First-principles data

- hcp yttrium in No. 194, (112̄0) face, slab thickness = 5.4 Å: DFT-r2SCAN (remark: doubtful: it includes the strain energy of another functional's geometry) surface energy σ 1.06 J m-2